Task: estimate the r2SCAN result for the Nb-Rh-Cu compound NbRhCu (space group I4mm).
Answer: C_abs/V of a small sphere in water (400–700 nm) 8.1 μm²/μm³ and C_abs/V of a small sphere in water (700–1350 nm) 4.2 μm²/μm³

Task: estimate the r2SCAN result for Mg2AgN (space group Cmcm).
Answer: C_abs/V of a small sphere in water (400–700 nm) 36 μm²/μm³ and C_abs/V of a small sphere in water (700–1350 nm) 4.7 μm²/μm³

Task: estimate the r2SCAN result for the La-Ga-Al compound La2GaAl7 (space group P4mm).
Answer: C_abs/V of a small sphere in water (400–700 nm) 11 μm²/μm³ and C_abs/V of a small sphere in water (700–1350 nm) 4.2 μm²/μm³

Task: estimate the r2SCAN result for LaCu5P3 (space group Cmcm).
Answer: C_abs/V of a small sphere in water (400–700 nm) 12 μm²/μm³ and C_abs/V of a small sphere in water (700–1350 nm) 5.0 μm²/μm³

Task: estimate the r2SCAN result for Zr5Al2C3 (zirconium aluminum carbide) (space group R-3m).
Answer: C_abs/V of a small sphere in water (400–700 nm) 14 μm²/μm³ and C_abs/V of a small sphere in water (700–1350 nm) 6.7 μm²/μm³

Task: estimate the r2SCAN result for HfNi7As2 (hafnium nickel arsenide) (space group I4/mmm).
Answer: C_abs/V of a small sphere in water (400–700 nm) 15 μm²/μm³ and C_abs/V of a small sphere in water (700–1350 nm) 3.9 μm²/μm³

Q: What does r2SCAN give for the Zr-Nb-Ru compound ZrNb2Ru3 (space group Cmmm)?
A: The C_abs/V of a small sphere in water (400–700 nm) is 8.0 μm²/μm³ and the C_abs/V of a small sphere in water (700–1350 nm) is 5.1 μm²/μm³.

Q: What does r2SCAN give for the Ti-Co-Ir compound TiCo4Ir (space group F-43m)?
A: The C_abs/V of a small sphere in water (400–700 nm) is 12 μm²/μm³ and the C_abs/V of a small sphere in water (700–1350 nm) is 3.3 μm²/μm³.